Relaxed structures from a DFT study of In on Se's site in free-standing monolayer 1T-PtSe2

They can include metastable forms and reference structures, such as a clean host or a free molecule. Learned potentials proposed many of the starting structures, and made any amorphous part.

A slab (InPt25Se49, charge +2, net moment 1 μB), relaxed in r2SCAN+rVV10:
75
Lattice="18.4222 0 0 -9.2111 15.9541 0 0 0 19" pbc="T T F"
Se 5.525 7.436 8.033
Se 9.215 7.422 8.019
Se 12.903 7.436 8.043
Se 7.36 10.62 8.019
Se 11.067 10.623 8.027
Se 9.209 13.727 7.999
Se 5.491 1.053 8.111
Se 9.21 1.052 8.089
Se 12.925 1.053 8.109
Se 7.365 4.228 8.062
Se 11.062 4.23 8.066
Se 3.702 4.272 8.071
Se 14.731 4.264 8.087
Se -1.826 7.45 8.084
Se 1.824 7.452 8.081
Se -3.677 10.648 8.069
Se 3.674 10.647 8.063
Se -0.002 10.652 8.087
Se -1.845 13.837 8.096
Se 1.839 13.837 8.094
Se -5.528 13.86 8.093
Se 5.522 13.855 8.087
Se 1.79 1.09 8.217
Se 16.621 1.084 8.208
Se 0 4.26 8.172
Pt 9.213 9.555 9.338
Pt 7.36 0.005 9.422
Pt 11.058 0.004 9.421
Pt 5.507 3.201 9.406
Pt 9.212 3.183 9.403
Pt 12.916 3.198 9.41
Pt -3.686 6.384 9.392
Pt 0.002 6.411 9.446
Pt 3.691 6.39 9.384
Pt 7.371 6.372 9.359
Pt 11.055 6.372 9.365
Pt -5.524 9.568 9.374
Pt -1.844 9.584 9.406
Pt 1.842 9.585 9.403
Pt 5.526 9.567 9.365
Pt 7.371 12.737 9.365
Pt 11.045 12.742 9.37
Pt -3.69 12.769 9.409
Pt -0.002 12.773 9.418
Pt 3.685 12.766 9.405
Pt -1.873 3.248 9.499
Pt 1.872 3.259 9.509
Pt 5.534 15.946 9.467
Pt 9.202 15.858 9.529
Pt -5.54 15.952 9.472
Se 7.355 2.148 10.728
Se 11.067 2.145 10.729
Se 5.536 5.338 10.719
Se 9.211 5.329 10.702
Se 12.889 5.334 10.729
Se -3.695 8.505 10.71
Se 0.001 8.541 10.746
Se 3.697 8.508 10.704
Se 7.379 8.499 10.675
Se 11.043 8.499 10.682
Se -5.545 11.687 10.706
Se -1.852 11.703 10.735
Se 1.849 11.702 10.733
Se 5.54 11.683 10.7
Se 9.208 11.66 10.685
Se -0.002 14.904 10.742
Se 3.696 2.134 10.812
Se 14.731 2.124 10.812
Se -1.849 5.373 10.797
Se 1.861 5.385 10.793
Se -7.355 14.814 10.794
Se 7.344 14.805 10.789
Se -3.681 14.883 10.757
Se 3.677 14.879 10.755
In 0.021 2.05 11.001

A slab (InPt25Se49, net moment 3 μB), relaxed in r2SCAN+rVV10:
75
Lattice="18.4222 0 0 -9.2111 15.9541 0 0 0 19" pbc="T T F"
Se 3.788 4.317 7.911
Se 14.629 4.318 7.914
Se 9.208 13.708 7.914
Se 1.809 1.082 8.041
Se 5.516 1.064 7.988
Se 9.209 1.068 7.988
Se 12.902 1.065 7.989
Se 16.607 1.085 8.042
Se -0.004 4.223 8.041
Se 7.38 4.256 7.985
Se 11.038 4.256 7.986
Se -1.841 7.44 7.99
Se 1.836 7.44 7.989
Se 9.21 7.446 7.983
Se 5.533 7.457 7.985
Se 12.886 7.458 7.987
Se -3.69 10.635 7.99
Se -0.002 10.636 7.985
Se 3.687 10.635 7.99
Se 7.362 10.625 7.986
Se 11.058 10.625 7.986
Se -5.534 13.836 7.989
Se -1.845 13.828 7.985
Se 1.842 13.828 7.985
Se 5.529 13.836 7.99
Pt 3.677 0.004 9.322
Pt 7.364 0.001 9.308
Pt 11.054 0.001 9.309
Pt 14.739 0.004 9.323
Pt 1.846 3.197 9.343
Pt 5.525 3.199 9.3
Pt 9.209 3.189 9.319
Pt 12.891 3.2 9.302
Pt 16.569 3.198 9.347
Pt -0.003 6.38 9.323
Pt 3.69 6.38 9.3
Pt 7.37 6.383 9.308
Pt 11.049 6.383 9.31
Pt 14.728 6.381 9.303
Pt -5.527 9.575 9.321
Pt -1.843 9.572 9.311
Pt 1.84 9.571 9.31
Pt 5.524 9.574 9.321
Pt 9.21 9.57 9.31
Pt -3.689 12.766 9.309
Pt -0.002 12.764 9.308
Pt 3.685 12.765 9.31
Pt 7.373 12.759 9.302
Pt 11.045 12.76 9.301
Pt 9.208 15.95 9.346
Se 3.686 2.135 10.642
Se 7.357 2.125 10.638
Se 11.06 2.125 10.64
Se 14.729 2.135 10.645
Se -1.852 5.323 10.646
Se 1.848 5.322 10.643
Se 5.529 5.321 10.631
Se 9.209 5.32 10.638
Se 12.889 5.321 10.634
Se -3.679 8.504 10.641
Se -0.002 8.516 10.638
Se 3.676 8.503 10.64
Se 7.37 8.507 10.639
Se 11.05 8.508 10.639
Se -5.532 11.711 10.64
Se -1.845 11.701 10.632
Se 1.842 11.7 10.632
Se 5.527 11.709 10.64
Se 9.209 11.696 10.632
Se -7.374 14.885 10.643
Se -3.683 14.89 10.636
Se -0.002 14.893 10.631
Se 3.678 14.889 10.637
Se 7.369 14.884 10.644
In -0.002 2.132 11.089

A slab (InPt25Se49, net moment 1 μB), relaxed in r2SCAN+rVV10:
75
Lattice="18.4222 0 0 -9.2111 15.9541 0 0 0 19" pbc="T T F"
Se 3.794 4.317 8.031
Se 14.624 4.316 8.031
Se 9.209 13.685 8.026
Se 5.498 1.056 8.144
Se 9.209 1.06 8.123
Se 12.92 1.056 8.144
Se 7.379 4.237 8.098
Se 11.038 4.237 8.098
Se -1.838 7.45 8.105
Se 1.833 7.45 8.105
Se 5.536 7.449 8.071
Se 9.209 7.428 8.062
Se 12.882 7.449 8.071
Se -3.687 10.644 8.096
Se -0.002 10.648 8.101
Se 3.683 10.644 8.096
Se 7.359 10.615 8.068
Se 11.058 10.615 8.068
Se -5.533 13.846 8.133
Se -1.847 13.835 8.116
Se 1.842 13.835 8.116
Se 5.528 13.846 8.132
Se -0.002 4.241 8.213
Se 1.784 1.076 8.271
Se 16.634 1.076 8.271
Pt 7.362 0.001 9.449
Pt 11.055 0.001 9.449
Pt 5.526 3.199 9.435
Pt 9.209 3.184 9.443
Pt 12.891 3.199 9.435
Pt 3.698 6.398 9.409
Pt 7.371 6.377 9.4
Pt 11.046 6.377 9.4
Pt 14.719 6.398 9.408
Pt -1.845 9.582 9.423
Pt 1.841 9.582 9.423
Pt 5.524 9.566 9.408
Pt 9.209 9.555 9.386
Pt 12.893 9.567 9.408
Pt 7.363 12.728 9.419
Pt 11.055 12.728 9.419
Pt -3.688 12.764 9.436
Pt -0.002 12.769 9.435
Pt 3.683 12.764 9.437
Pt 1.881 3.252 9.519
Pt 16.537 3.252 9.519
Pt -0.002 6.406 9.46
Pt -5.536 15.948 9.503
Pt 5.532 15.948 9.503
Pt 9.209 15.836 9.577
Se 5.534 5.335 10.742
Se 9.209 5.326 10.742
Se 12.883 5.336 10.741
Se -3.687 8.513 10.744
Se 3.682 8.513 10.745
Se 7.371 8.501 10.722
Se 11.047 8.501 10.721
Se 9.209 11.659 10.729
Se 3.707 2.147 10.811
Se 7.36 2.129 10.774
Se 11.057 2.129 10.774
Se 14.71 2.146 10.811
Se -1.875 5.379 10.781
Se 1.87 5.379 10.782
Se -0.003 8.542 10.76
Se -5.526 11.683 10.752
Se -1.845 11.7 10.754
Se 1.84 11.7 10.755
Se 5.521 11.683 10.752
Se -7.346 14.795 10.817
Se 7.342 14.795 10.817
Se -3.673 14.876 10.784
Se -0.002 14.892 10.766
Se 3.668 14.876 10.784
In -0.002 2.081 10.974

A slab (InPt25Se49, net moment 1 μB), relaxed in r2SCAN+rVV10:
75
Lattice="18.4222 0 0 -9.2111 15.9541 0 0 0 19" pbc="T T F"
Se 3.798 4.321 8.037
Se 14.63 4.321 8.037
Se 9.214 13.689 8.031
Se 5.503 1.061 8.148
Se 9.214 1.064 8.126
Se 12.925 1.061 8.148
Se 7.385 4.242 8.103
Se 11.044 4.242 8.103
Se 9.214 7.433 8.068
Se -1.832 7.454 8.11
Se 1.839 7.454 8.11
Se 5.541 7.453 8.077
Se 12.887 7.453 8.077
Se -3.682 10.648 8.101
Se 3.689 10.648 8.101
Se 7.365 10.619 8.074
Se 11.064 10.619 8.074
Se 0.003 10.653 8.106
Se -5.527 13.85 8.137
Se -1.841 13.839 8.12
Se 1.848 13.839 8.12
Se 5.534 13.85 8.137
Se 0.003 4.246 8.217
Se 1.79 1.08 8.275
Se 16.639 1.08 8.275
Pt 5.532 3.204 9.439
Pt 9.214 3.189 9.447
Pt 12.897 3.204 9.439
Pt -3.697 6.402 9.414
Pt 3.704 6.402 9.414
Pt 7.377 6.381 9.406
Pt 11.052 6.381 9.406
Pt -5.524 9.571 9.414
Pt -1.84 9.587 9.428
Pt 1.846 9.587 9.428
Pt 5.53 9.571 9.414
Pt 9.214 9.559 9.393
Pt 7.368 12.732 9.424
Pt 11.061 12.732 9.424
Pt -3.682 12.768 9.441
Pt 0.003 12.774 9.44
Pt 3.688 12.768 9.441
Pt 7.368 0.005 9.453
Pt 11.061 0.005 9.453
Pt -1.881 3.257 9.524
Pt 1.888 3.257 9.524
Pt 0.003 6.41 9.465
Pt -5.531 15.952 9.508
Pt 5.537 15.952 9.508
Pt 9.214 15.838 9.581
Se 5.54 5.339 10.747
Se 9.214 5.329 10.747
Se 12.889 5.34 10.747
Se 7.376 8.505 10.727
Se 11.053 8.505 10.727
Se 9.214 11.664 10.734
Se 7.366 2.134 10.778
Se 11.063 2.134 10.778
Se 3.713 2.151 10.816
Se 14.715 2.151 10.815
Se -1.869 5.383 10.787
Se 1.875 5.383 10.787
Se -3.681 8.517 10.75
Se 0.003 8.546 10.765
Se 3.687 8.517 10.75
Se -5.52 11.687 10.757
Se -1.839 11.705 10.759
Se 1.846 11.705 10.759
Se 5.526 11.687 10.757
Se -7.34 14.798 10.821
Se 7.347 14.798 10.821
Se -3.667 14.881 10.788
Se 0.003 14.897 10.77
Se 3.673 14.881 10.788
In 0.003 2.085 10.969

A slab (InPt25Se49, charge +1), relaxed in r2SCAN+rVV10:
75
Lattice="18.4222 0 0 -9.2111 15.9541 0 0 0 19" pbc="T T F"
Se 1.846 1.061 7.606
Se 16.577 1.062 7.605
Se 0 4.259 7.605
Se 5.53 1.07 7.719
Se 12.893 1.07 7.719
Se 3.677 4.25 7.735
Se 14.747 4.25 7.735
Se -1.849 7.445 7.719
Se 1.85 7.444 7.719
Se 0 10.634 7.745
Se -5.531 13.821 7.72
Se -1.843 13.828 7.745
Se 1.844 13.828 7.745
Se 5.531 13.821 7.719
Se 9.211 13.835 7.735
Se 9.211 1.07 7.756
Se 7.363 4.25 7.783
Se 11.059 4.251 7.783
Se 5.52 7.442 7.784
Se 9.211 7.445 7.795
Se 12.902 7.442 7.783
Se -3.69 10.633 7.757
Se 3.691 10.633 7.757
Se 7.369 10.644 7.784
Se 11.054 10.644 7.784
Pt 0 0.109 8.933
Pt -1.75 3.138 8.931
Pt 1.749 3.137 8.932
Pt 3.668 0.01 9.003
Pt 14.755 0.01 9.003
Pt 0 6.362 9.002
Pt 7.362 0.004 9.065
Pt 11.061 0.004 9.064
Pt 5.489 3.189 9.067
Pt 9.211 3.186 9.101
Pt 12.933 3.189 9.066
Pt -3.664 6.35 9.066
Pt 3.664 6.35 9.067
Pt 7.362 6.378 9.109
Pt 11.061 6.378 9.109
Pt -5.523 9.575 9.101
Pt -1.841 9.564 9.064
Pt 1.842 9.564 9.065
Pt 5.523 9.575 9.102
Pt 9.211 9.581 9.11
Pt -7.386 12.796 9.068
Pt -3.691 12.768 9.065
Pt 0 12.763 9.068
Pt 3.692 12.768 9.065
Pt 7.387 12.797 9.068
Se 3.574 2.114 10.342
Se 14.848 2.114 10.341
Se -1.775 5.23 10.341
Se 1.775 5.229 10.342
Se -7.412 14.993 10.343
Se 7.412 14.993 10.342
Se 7.34 2.128 10.395
Se 11.083 2.128 10.394
Se 5.501 5.303 10.415
Se 9.211 5.316 10.431
Se 12.922 5.303 10.414
Se -3.67 8.483 10.395
Se 0 8.472 10.369
Se 3.671 8.483 10.395
Se 7.368 8.51 10.431
Se 11.055 8.51 10.431
Se -5.542 11.725 10.396
Se -1.847 11.697 10.389
Se 1.848 11.697 10.389
Se 5.543 11.725 10.396
Se 9.211 11.73 10.415
Se -3.716 14.909 10.369
Se 0 14.897 10.389
Se 3.716 14.909 10.369
In 0.011 2.117 11.395

A slab (InPt25Se49, charge +1, net moment 2 μB), relaxed in r2SCAN+rVV10:
75
Lattice="18.4222 0 0 -9.2111 15.9541 0 0 0 19" pbc="T T F"
Se 5.508 1.05 8.129
Se 12.914 1.05 8.131
Se 9.212 1.053 8.105
Se 7.377 4.248 8.074
Se 11.045 4.247 8.075
Se 3.764 4.298 8.055
Se 14.659 4.298 8.056
Se -1.822 7.434 8.13
Se 1.823 7.434 8.13
Se 9.211 7.443 8.054
Se 5.526 7.453 8.074
Se 12.896 7.453 8.074
Se -3.677 10.639 8.104
Se 0 10.635 8.119
Se 3.677 10.639 8.105
Se 7.36 10.63 8.075
Se 11.062 10.63 8.074
Se 9.211 13.734 8.056
Se -5.525 13.847 8.129
Se -1.841 13.825 8.119
Se 1.842 13.825 8.12
Se 5.525 13.847 8.131
Se 1.811 1.079 8.253
Se 16.611 1.079 8.254
Se 0 4.217 8.253
Pt 5.54 3.199 9.42
Pt 9.211 3.188 9.415
Pt 12.883 3.199 9.421
Pt 3.7 6.386 9.421
Pt 7.374 6.383 9.389
Pt 11.049 6.383 9.389
Pt 14.723 6.386 9.42
Pt -5.526 9.571 9.414
Pt -1.842 9.572 9.441
Pt 1.842 9.572 9.441
Pt 5.526 9.571 9.415
Pt 9.211 9.565 9.389
Pt 7.371 12.745 9.421
Pt 11.051 12.745 9.42
Pt -3.683 12.761 9.44
Pt 0 12.762 9.444
Pt 3.683 12.761 9.442
Pt -1.841 15.951 9.44
Pt 1.841 15.951 9.441
Pt 0 6.388 9.499
Pt -5.519 15.948 9.498
Pt 5.52 15.948 9.5
Pt 1.92 3.234 9.552
Pt 16.502 3.234 9.553
Pt 9.211 15.861 9.553
Se 5.551 5.33 10.74
Se 9.211 5.327 10.722
Se 12.872 5.33 10.74
Se 7.378 8.502 10.722
Se 11.044 8.502 10.721
Se 9.211 11.67 10.74
Se 3.749 2.134 10.823
Se 7.372 2.136 10.751
Se 11.05 2.136 10.751
Se 14.673 2.135 10.825
Se -1.883 5.368 10.824
Se 1.883 5.368 10.823
Se -3.695 8.505 10.751
Se 0 8.531 10.784
Se 3.695 8.504 10.751
Se -5.534 11.69 10.75
Se -1.846 11.696 10.764
Se 1.846 11.696 10.765
Se 5.534 11.69 10.752
Se -7.343 14.827 10.824
Se 7.345 14.827 10.825
Se -3.664 14.877 10.783
Se 0 14.893 10.765
Se 3.664 14.877 10.784
In 0 2.125 10.946

A slab (InPt25Se49, charge +1), relaxed in r2SCAN+rVV10:
75
Lattice="18.4222 0 0 -9.2111 15.9541 0 0 0 19" pbc="T T F"
Se 5.538 7.428 8.045
Se 9.21 7.399 8.046
Se 12.882 7.428 8.045
Se -1.848 7.479 8.048
Se 1.845 7.479 8.048
Se 7.364 10.604 8.034
Se 11.055 10.604 8.033
Se 9.21 13.715 8.035
Se 5.476 1.056 8.15
Se 9.21 1.057 8.13
Se 7.363 4.21 8.111
Se 11.057 4.21 8.112
Se -0.002 4.307 8.093
Se 3.719 4.277 8.07
Se 14.7 4.277 8.07
Se -3.689 10.658 8.066
Se -0.001 10.673 8.074
Se 3.687 10.659 8.066
Se -5.536 13.853 8.121
Se -1.85 13.85 8.11
Se 1.848 13.851 8.111
Se 5.534 13.853 8.122
Se 12.945 1.056 8.151
Se 1.753 1.061 8.256
Se 16.668 1.062 8.258
Pt 5.487 3.198 9.443
Pt 12.933 3.198 9.444
Pt -3.69 6.402 9.377
Pt -0.001 6.442 9.386
Pt 3.688 6.402 9.377
Pt 7.366 6.361 9.392
Pt 11.053 6.361 9.392
Pt 9.21 9.537 9.356
Pt -1.846 9.6 9.388
Pt 1.844 9.599 9.389
Pt 5.525 9.559 9.373
Pt 12.895 9.559 9.372
Pt 7.364 12.71 9.4
Pt 11.057 12.709 9.399
Pt -3.691 12.77 9.422
Pt -0.001 12.783 9.423
Pt 3.689 12.77 9.423
Pt 7.353 0.008 9.45
Pt 11.067 0.008 9.451
Pt 9.21 3.176 9.453
Pt -1.814 3.286 9.452
Pt 1.811 3.285 9.45
Pt -5.56 15.943 9.503
Pt 5.558 15.944 9.505
Pt 9.211 15.79 9.608
Se 5.511 5.343 10.738
Se 9.21 5.326 10.743
Se 12.908 5.344 10.739
Se -1.836 5.4 10.737
Se 1.833 5.399 10.736
Se -3.683 8.514 10.704
Se 3.681 8.513 10.704
Se 7.369 8.493 10.694
Se 11.051 8.493 10.694
Se -0.001 8.553 10.718
Se 9.21 11.633 10.703
Se -5.527 11.663 10.723
Se -1.846 11.706 10.735
Se 1.844 11.705 10.736
Se 5.525 11.663 10.723
Se 7.342 2.14 10.773
Se 11.078 2.14 10.774
Se 3.627 2.151 10.811
Se 14.793 2.151 10.812
Se -7.337 14.748 10.826
Se 7.336 14.749 10.827
Se -3.689 14.88 10.778
Se -0.001 14.903 10.761
Se 3.687 14.88 10.779
In -0.001 2.013 10.967

A slab (InPt25Se49, charge +2, net moment 1 μB), relaxed in HSE06:
75
Lattice="18.4601 0 0 -9.23 15.9869 0 0 0 19" pbc="T T F"
Se 9.23 7.435 8.021
Se 5.53 7.451 8.045
Se 12.93 7.451 8.045
Se 7.37 10.639 8.023
Se 11.09 10.639 8.023
Se 9.23 13.721 7.965
Se 5.51 1.063 8.109
Se 9.23 1.058 8.094
Se 12.949 1.063 8.109
Se 7.374 4.241 8.07
Se 11.086 4.241 8.07
Se 3.682 4.27 8.102
Se 14.777 4.271 8.102
Se -1.829 7.471 8.092
Se 1.83 7.471 8.092
Se -3.682 10.672 8.071
Se 0 10.676 8.096
Se 3.682 10.672 8.071
Se -5.534 13.886 8.084
Se -1.845 13.869 8.1
Se 1.845 13.869 8.1
Se 5.534 13.886 8.083
Se 1.806 1.099 8.189
Se 16.653 1.099 8.188
Se 0 4.276 8.165
Pt 7.385 6.389 9.346
Pt 11.075 6.389 9.346
Pt 9.23 9.573 9.315
Pt 7.39 12.761 9.335
Pt 11.07 12.761 9.335
Pt 3.681 -0.001 9.435
Pt 7.378 0.008 9.403
Pt 11.082 0.008 9.403
Pt 14.779 -0.001 9.435
Pt 5.522 3.209 9.393
Pt 9.23 3.194 9.385
Pt 12.938 3.21 9.393
Pt -3.696 6.405 9.377
Pt 0 6.426 9.43
Pt 3.696 6.405 9.377
Pt -5.536 9.589 9.353
Pt -1.847 9.609 9.391
Pt 1.847 9.609 9.391
Pt 5.536 9.589 9.353
Pt -3.696 12.797 9.386
Pt 0 12.803 9.402
Pt 3.696 12.797 9.386
Pt -1.87 3.258 9.475
Pt 1.871 3.258 9.477
Pt 9.23 15.904 9.46
Se 7.395 8.519 10.638
Se 11.065 8.519 10.638
Se 9.23 11.686 10.632
Se 7.37 2.156 10.687
Se 11.089 2.156 10.687
Se 9.23 5.345 10.663
Se 5.548 5.351 10.688
Se 12.911 5.351 10.688
Se -3.704 8.527 10.672
Se 3.704 8.527 10.672
Se 0 8.56 10.711
Se -5.556 11.715 10.66
Se -1.856 11.733 10.695
Se 1.856 11.733 10.695
Se 5.556 11.715 10.66
Se -7.378 14.854 10.721
Se -3.693 14.918 10.71
Se 0 14.939 10.703
Se 3.693 14.918 10.71
Se 7.378 14.854 10.72
Se 3.691 2.132 10.763
Se 14.77 2.133 10.763
Se -1.855 5.382 10.753
Se 1.855 5.383 10.754
In 0 2.006 11.035

A slab (InPt25Se49, charge +1), relaxed in HSE06:
75
Lattice="18.4601 0 0 -9.23 15.9869 0 0 0 19" pbc="T T F"
Se 1.85 1.064 7.542
Se 16.61 1.064 7.543
Se 0 4.268 7.543
Se 5.542 1.073 7.658
Se 9.23 1.072 7.696
Se 12.918 1.073 7.658
Se 3.68 4.256 7.67
Se 7.375 4.258 7.72
Se 11.085 4.258 7.72
Se 14.781 4.256 7.67
Se -1.854 7.461 7.658
Se 1.854 7.46 7.658
Se 5.53 7.456 7.721
Se 9.23 7.46 7.73
Se 12.93 7.456 7.72
Se -3.698 10.655 7.696
Se 0 10.656 7.686
Se 3.698 10.655 7.696
Se 7.384 10.668 7.721
Se 11.076 10.668 7.72
Se -5.542 13.848 7.658
Se 5.542 13.848 7.658
Se -1.847 13.856 7.686
Se 1.847 13.856 7.686
Se 9.23 13.869 7.67
Pt 0 0.097 8.849
Pt -1.763 3.15 8.849
Pt 1.763 3.149 8.848
Pt 3.675 0.01 8.918
Pt 14.786 0.01 8.919
Pt 0 6.375 8.918
Pt 7.377 0.004 8.982
Pt 11.083 0.004 8.982
Pt 5.502 3.196 8.985
Pt 9.23 3.194 9.016
Pt 12.958 3.196 8.985
Pt -3.672 6.365 8.985
Pt 3.673 6.364 8.985
Pt 7.377 6.391 9.024
Pt 11.083 6.391 9.024
Pt -5.535 9.594 9.016
Pt -1.846 9.584 8.982
Pt 1.846 9.584 8.982
Pt 5.535 9.594 9.016
Pt 9.23 9.6 9.024
Pt -7.4 12.821 8.985
Pt -3.699 12.794 8.982
Pt 0 12.79 8.987
Pt 3.699 12.794 8.983
Pt 7.401 12.821 8.985
Se 3.581 2.117 10.235
Se 14.879 2.118 10.236
Se -1.778 5.24 10.235
Se 1.778 5.24 10.235
Se -7.427 15.024 10.235
Se 7.428 15.024 10.235
Se 7.356 2.134 10.289
Se 11.105 2.134 10.289
Se 5.514 5.315 10.309
Se 9.23 5.328 10.324
Se 12.947 5.315 10.309
Se -3.68 8.5 10.289
Se 0 8.489 10.264
Se 3.68 8.5 10.29
Se 7.383 8.527 10.324
Se 11.077 8.527 10.324
Se -5.555 11.747 10.29
Se -1.851 11.721 10.285
Se 1.851 11.721 10.285
Se 5.555 11.747 10.29
Se 9.23 11.752 10.309
Se -3.724 14.94 10.264
Se 0 14.927 10.285
Se 3.724 14.94 10.264
In 0.012 2.12 11.458

A slab (InPt25Se49, charge +1, net moment 2 μB), relaxed in HSE06:
75
Lattice="18.4601 0 0 -9.23 15.9869 0 0 0 19" pbc="T T F"
Se 9.232 1.055 8.129
Se 3.779 4.311 8.074
Se 7.396 4.258 8.096
Se 11.068 4.258 8.096
Se 14.687 4.31 8.075
Se 5.541 7.471 8.095
Se 9.232 7.459 8.073
Se 12.923 7.47 8.096
Se -3.682 10.662 8.129
Se 0.002 10.658 8.144
Se 3.686 10.662 8.129
Se 7.377 10.65 8.095
Se 11.087 10.65 8.096
Se 9.232 13.756 8.074
Se -1.843 13.854 8.144
Se 1.847 13.854 8.144
Se 5.524 1.053 8.151
Se 12.939 1.053 8.152
Se -1.826 7.452 8.152
Se 1.83 7.452 8.152
Se -5.534 13.874 8.151
Se 5.537 13.874 8.152
Se 1.819 1.081 8.263
Se 16.644 1.081 8.263
Se 0.002 4.23 8.263
Pt 5.558 3.208 9.419
Pt 9.232 3.196 9.416
Pt 12.906 3.208 9.42
Pt 3.713 6.404 9.419
Pt 7.393 6.398 9.388
Pt 11.071 6.398 9.388
Pt 14.751 6.404 9.42
Pt -5.535 9.591 9.416
Pt -1.844 9.593 9.443
Pt 1.848 9.593 9.443
Pt 5.539 9.591 9.416
Pt 9.232 9.583 9.388
Pt -3.689 12.788 9.443
Pt 0.002 12.789 9.447
Pt 3.692 12.788 9.443
Pt 7.386 12.767 9.419
Pt 11.077 12.767 9.419
Pt -1.843 15.985 9.443
Pt 1.846 15.985 9.443
Pt 1.93 3.244 9.535
Pt 16.533 3.244 9.535
Pt 0.002 6.401 9.494
Pt 9.232 15.89 9.535
Pt -5.53 15.982 9.494
Pt 5.533 15.982 9.494
Se 7.39 2.141 10.731
Se 11.074 2.141 10.731
Se 5.566 5.343 10.716
Se 9.232 5.34 10.7
Se 12.898 5.343 10.717
Se -3.701 8.523 10.731
Se 3.705 8.523 10.731
Se 7.396 8.519 10.699
Se 11.068 8.519 10.7
Se -5.544 11.714 10.731
Se -1.848 11.721 10.746
Se 1.851 11.721 10.746
Se 5.547 11.714 10.731
Se 9.232 11.692 10.716
Se 0.002 14.924 10.746
Se 3.755 2.142 10.793
Se 14.708 2.142 10.793
Se -1.885 5.376 10.793
Se 1.889 5.376 10.793
Se 0.002 8.546 10.762
Se -7.361 14.861 10.793
Se -3.672 14.91 10.762
Se 3.676 14.91 10.762
Se 7.365 14.861 10.793
In 0.002 2.13 10.927

A slab (InPt25Se49, net moment 3 μB), relaxed in HSE06:
75
Lattice="18.4601 0 0 -9.23 15.9869 0 0 0 19" pbc="T T F"
Se 3.804 4.329 7.907
Se 14.655 4.329 7.907
Se 9.23 13.726 7.906
Se 1.817 1.083 8.041
Se 5.53 1.067 7.987
Se 9.23 1.071 7.986
Se 12.929 1.067 7.987
Se 16.642 1.083 8.041
Se 0 4.231 8.041
Se 7.399 4.265 7.981
Se 11.061 4.265 7.981
Se -1.843 7.455 7.987
Se 1.842 7.455 7.987
Se 5.546 7.473 7.981
Se 9.23 7.461 7.975
Se 12.913 7.473 7.981
Se 7.377 10.645 7.981
Se 11.082 10.645 7.981
Se -3.696 10.656 7.986
Se 0 10.657 7.982
Se 3.695 10.656 7.986
Se -5.542 13.862 7.987
Se -1.848 13.857 7.982
Se 1.847 13.857 7.982
Se 5.542 13.862 7.987
Pt 3.688 0.003 9.299
Pt 7.382 0.001 9.285
Pt 11.077 0.001 9.285
Pt 14.771 0.003 9.299
Pt 1.86 3.206 9.317
Pt 5.545 3.207 9.276
Pt 9.23 3.196 9.296
Pt 12.915 3.207 9.276
Pt 16.599 3.206 9.317
Pt 0 6.392 9.299
Pt 3.703 6.397 9.276
Pt 7.387 6.398 9.282
Pt 11.072 6.398 9.282
Pt 14.756 6.397 9.276
Pt -5.537 9.594 9.296
Pt -1.846 9.591 9.285
Pt 1.845 9.591 9.285
Pt 5.536 9.594 9.296
Pt 9.23 9.588 9.282
Pt -3.694 12.791 9.285
Pt 0 12.79 9.283
Pt 3.693 12.792 9.285
Pt 7.388 12.78 9.276
Pt 11.071 12.78 9.276
Pt 9.23 15.97 9.317
Se 3.701 2.139 10.596
Se 7.376 2.129 10.593
Se 11.083 2.129 10.593
Se 14.758 2.139 10.596
Se -1.857 5.334 10.596
Se 1.856 5.334 10.596
Se 5.545 5.334 10.585
Se 9.23 5.333 10.591
Se 12.914 5.334 10.585
Se -3.686 8.522 10.594
Se 0 8.534 10.591
Se 3.685 8.522 10.594
Se 7.387 8.525 10.591
Se 11.072 8.525 10.591
Se -5.539 11.732 10.593
Se -1.847 11.724 10.584
Se 1.846 11.724 10.584
Se 5.539 11.732 10.593
Se 9.23 11.716 10.585
Se -7.385 14.91 10.595
Se -3.687 14.918 10.591
Se 0 14.922 10.584
Se 3.686 14.918 10.591
Se 7.385 14.91 10.595
In 0 2.132 11.094

A slab (InPt25Se49, net moment 1 μB), relaxed in HSE06:
75
Lattice="18.4601 0 0 -9.23 15.9869 0 0 0 19" pbc="T T F"
Se 3.804 4.33 8.063
Se 7.397 4.25 8.128
Se 11.064 4.25 8.129
Se 14.657 4.33 8.063
Se 9.23 7.446 8.094
Se -1.84 7.469 8.135
Se 1.84 7.469 8.135
Se 5.551 7.467 8.103
Se 12.909 7.467 8.103
Se 7.376 10.636 8.1
Se 11.084 10.636 8.1
Se -3.693 10.668 8.127
Se 0 10.673 8.131
Se 3.693 10.668 8.127
Se 9.23 13.707 8.051
Se -1.848 13.867 8.144
Se 1.849 13.867 8.145
Se 5.514 1.063 8.173
Se 9.23 1.065 8.152
Se 12.947 1.063 8.173
Se 0 4.254 8.237
Se -5.541 13.875 8.161
Se 5.541 13.875 8.161
Se 1.794 1.083 8.29
Se 16.666 1.083 8.291
Pt 5.544 3.21 9.443
Pt 12.917 3.21 9.444
Pt 3.71 6.417 9.418
Pt 7.389 6.393 9.411
Pt 11.071 6.393 9.411
Pt 14.75 6.417 9.418
Pt -5.538 9.588 9.419
Pt -1.846 9.605 9.432
Pt 1.846 9.605 9.432
Pt 5.538 9.588 9.419
Pt 9.23 9.576 9.397
Pt -3.692 12.793 9.444
Pt 0 12.799 9.442
Pt 3.692 12.793 9.444
Pt 7.378 12.752 9.426
Pt 11.082 12.752 9.426
Pt 7.38 0.004 9.456
Pt 11.08 0.004 9.457
Pt 9.23 3.194 9.451
Pt 1.895 3.266 9.516
Pt 16.564 3.266 9.516
Pt 0 6.421 9.466
Pt -5.546 15.984 9.506
Pt 5.546 15.983 9.507
Pt 9.23 15.862 9.56
Se 5.548 5.35 10.729
Se 9.23 5.339 10.73
Se 12.912 5.35 10.729
Se -3.69 8.535 10.733
Se 3.69 8.534 10.734
Se 7.388 8.521 10.71
Se 11.073 8.521 10.71
Se 0 8.561 10.746
Se -5.531 11.708 10.741
Se -1.845 11.728 10.74
Se 1.845 11.728 10.74
Se 5.531 11.708 10.741
Se 9.23 11.686 10.714
Se 7.379 2.136 10.76
Se 11.081 2.136 10.76
Se 3.717 2.153 10.793
Se 14.743 2.153 10.794
Se -1.877 5.392 10.765
Se 1.877 5.392 10.765
Se -7.362 14.828 10.793
Se 7.362 14.827 10.793
Se -3.679 14.91 10.768
Se 0 14.926 10.751
Se 3.679 14.91 10.768
In 0 2.07 10.949
